formula; system; method; remark; result
aqueous-phase reaction of HF with SiH₂(SiH₃)-SiH₃ (Si cluster model) that breaks the Si-Si bond; no further explicit waters, etchant at 1 mol/L, direct path with no adduct; ωB97M-V/C-PCM//B3LYP-D4; this method missed its lab check; "ΔGRC relative to isolated reactants (T = 25 °C) 22.2 kJ/mol; Gibbs energy of the transition state relative to the separated reactants (Si-F forms, Si-Si breaks and H transfer, 25 °C) 191.1 kJ/mol; relative Gibbs energy of the post-reaction complex (25 °C, separated reactants as zero) -79.8 kJ/mol"
HF₂⁻-induced splitting of AlF₂(H₂O)-OAl(OH)₂(H₂O) (Al₂O₃ model cluster) at its Al–O bond under aqueous conditions; 3 added explicit waters, c(etchant) = 1 mol/L, via initial addition of the new group to the metal; LC-ωPBE-D3(BJ)/SMD//B3LYP-D4; "this method missed its lab check; includes the metal's uptake of water; the metal may hold too few waters; forms with a further bridge, which can be much lower, were left out"; "ΔGRC relative to isolated reactants (T = 25 °C) -8.9 kJ/mol; relative Gibbs energy of TS1 (Al-F formation, 25 °C, separated reactants taken as zero) 6.0 kJ/mol; Gibbs free energy at 25 °C of intermediate Int1 (after the metal binds a new ligand other than water, before bond cleavage) referenced to the infinitely separated reactants -48.1 kJ/mol; free energy of the second transition state (Al–F bond formation and hydrogen transfer) with respect to the isolated reactants at 25 °C -21.1 kJ/mol; Gibbs free energy of the second intermediate (bond intact, new non-water ligand on the metal) relative to the separated reactants at 25 °C -58.2 kJ/mol; Gibbs free energy of TS3 (Al-O bond cleavage) relative to the separated reactants at 25 °C -27.3 kJ/mol"
Si-O bond breaking by H2O in the water-solvated Si(OH)₃-OSiF₃ cluster model of SiO₂; neat H₂O, associative path, 3 added explicit H₂O; PBE0-D3(BJ)/SMD//B3LYP-D4; this method missed its lab check; "ΔGRC relative to isolated reactants (T = 25 °C) 3.3 kJ/mol; relative Gibbs energy of TS1 (Si-O formation, 25 °C, separated reactants taken as zero) 44.3 kJ/mol; relative Gibbs energy of intermediate 1 (adduct, 25 °C, separated reactants = 0) 31.6 kJ/mol; relative Gibbs energy of the adduct INT2 (25 °C, separated reactants as zero) 48.9 kJ/mol; Gibbs free energy of TS3 (Si-O bond cleavage) relative to the separated reactants at 25 °C 73.1 kJ/mol; relative Gibbs energy of the post-reaction complex (25 °C, separated reactants as zero) 16.2 kJ/mol"
aqueous cleavage of the Ge-Si bond of GeH2-Si on an edge of a ten-atom cage cut from silicon and capped with H, as on a (100) face, with Si elsewhere (a cluster model of SiGe) by HF; direct mechanism with no adduct intermediate, 3 additional explicit waters, etchant concentration 1 mol/L; r²SCAN-D4/SMD//B3LYP-D4; this method missed its lab check; "ΔGRC relative to isolated reactants (T = 25 °C) 28.2 kJ/mol; ΔG(25 °C) for separated reactants → TS (Ge–Si cleavage with Ge–F formation and 4 H transfers) 167.7 kJ/mol; relative Gibbs energy of the post-reaction complex (25 °C, separated reactants as zero) 50.0 kJ/mol"
cleavage by aqueous H₃PO₄ of the Sn–N bond in a Sn(OH)₃-NHSn(OH)₃ cluster modeling the oxidized surface of tin nitride; 3 added explicit waters, c(etchant) = 1 mol/L, via initial addition of the new group to the metal; PBE0-D3(BJ)/SMD//B3LYP-D4; "this method missed its lab check; includes the metal's uptake of water; the metal may hold too few waters; forms with a further bridge, which can be much lower, were left out"; "ΔGRC relative to isolated reactants (T = 25 °C) -66.7 kJ/mol; relative Gibbs energy of TS1 (Sn-O formation, 25 °C, separated reactants taken as zero) -50.8 kJ/mol; free energy at 25 °C of the intermediate with the bond unbroken and a new non-aqua ligand on the metal centre, relative to the isolated reactants -113.4 kJ/mol; relative Gibbs energy of the post-reaction complex (25 °C, separated reactants as zero) -84.6 kJ/mol"
the aqueous cleavage of the Si-O bond of Si(CH3)(OH)2-OSi(OH)3 (a cluster model of a low-k organosilicate) by HF with H3O⁺; 3 further explicit waters, etchant at 1 mol/L, its parts already together, associative path; LC-ωPBE-D3(BJ)/SMD//B3LYP-D4; this method missed its lab check; "ΔGRC relative to isolated reactants (T = 25 °C) 17.7 kJ/mol; ΔG‡(TS1) relative to separated reactants (Si–F formation + 2 H transfers, 25 °C) 60.6 kJ/mol; relative Gibbs energy of intermediate 1 (adduct, 25 °C, separated reactants = 0) 29.4 kJ/mol; G_rel of the 2nd TS (H transfer, 25 °C, reference: reactants at infinite separation) 52.3 kJ/mol; relative Gibbs energy of the adduct INT2 (25 °C, separated reactants as zero) 50.0 kJ/mol; Gibbs energy ΔG at 25 °C of the third intermediate (an adduct) referenced to infinitely separated reactants 43.9 kJ/mol"
Si–Si bond scission by HF₂⁻ in water for the silicon model cluster SiH(OH)₂–SiH₃; extra explicit waters: 3, etchant: 1 M, mechanism: associative; DLPNO-CCSD(T)/CBS//B3LYP-D4 plus ωB97M-V/SMD solvation; this method missed its lab check; "ΔGRC relative to isolated reactants (T = 25 °C) 13.0 kJ/mol; relative Gibbs energy of TS1 (Si-F formation, 25 °C, separated reactants taken as zero) 55.7 kJ/mol; relative Gibbs energy of intermediate 1 (adduct, 25 °C, separated reactants = 0) 31.8 kJ/mol; ΔG_TS2 (Si-Si breaking, T = 25 °C, relative to the free reactants) 58.4 kJ/mol; free energy of intermediate 2, with the bond cleaved and a new group on the centre, relative to the isolated reactants at 25 °C 36.0 kJ/mol; ΔG(TS3, H transfer) vs. separated reactants at 25 °C 41.2 kJ/mol"
the aqueous cleavage of the Ge-Ge bond of GeHF2-GeH3 (a cluster model of germanium) by HF; 3 further explicit waters, etchant at 1 mol/L, associative path; ωB97M-V/SMD//B3LYP-D4; this method missed its lab check; "ΔGRC relative to isolated reactants (T = 25 °C) 29.8 kJ/mol; relative Gibbs energy of intermediate 1 (adduct, 25 °C, separated reactants = 0) 25.0 kJ/mol; free energy of intermediate 2, with the bond cleaved and a new group on the centre, relative to the isolated reactants at 25 °C 158.8 kJ/mol; relative Gibbs energy of the post-reaction complex (25 °C, separated reactants as zero) 20.7 kJ/mol"